Crystal; Case; Method; Remark; 0 K thermochemical threshold energy [eV]
reaction Pt(CO)2(py)(g) + e⁻ → Pt(CO)2⁻(g) + C5H5N(g); py: pyridine; B2GP-PLYP-D3(BJ)//ωB97X-D3(BJ); not checked against measurements; -0.15
gas-phase dissociative ionization e⁻ + GaMe3(py) → GaMe3⁺ + pyridine + 2 e⁻; py: pyridine; B2GP-PLYP-D3(BJ)//ωB97X-D3(BJ); not checked against measurements; 9.37